## InGaZnO$_{4}$ with an amorphous structure, O atom (bonded to 1 In, 1 Ga and 1 Zn; 2.56 Å from the defect) at interstitial H (charge +1; as a hydroxyl; nearest metals Ga at 2.4 Å, Zn at 2.4 Å, Zn at 2.5 Å, Zn at 2.8 Å and Ga at 2.9 Å)
HSE06 on r2SCAN geometries results
remark: such values missed their lab check; a learned potential made the glass
quadrupole coupling C_Q of ¹⁷O: -3.09 MHz